- L11 PtCu (space group R-3m), +4.5% uniaxial strain along [0001], other dimensions held: EAM (force field) strain energy per atom 21.43 meV per atom, uniaxial stress (+ tensile, − compressive) 11.71 GPa